Q: What does r²SCAN give for cubic SrVO$_3$ (Pm-3m)?
A: The site moments (V) is 0.82 μB.

Q: What does r²SCAN give for Ca$_6$In$_2$O (Fm-3m)?
A: The site moments (Ca) is 0.04 μB and the site moments (In) is 0.16 μB.

Task: estimate the r2SCAN+rVV10 result for AgVP2Se6 (P1).
Answer: site moments (V) 1.84 μB

Task: estimate the r²SCAN result for CaMn$_3$V$_4$O$_{12}$ (Im-3).
Answer: site moments (Mn) 3.54 μB and site moments (V) 1.26 μB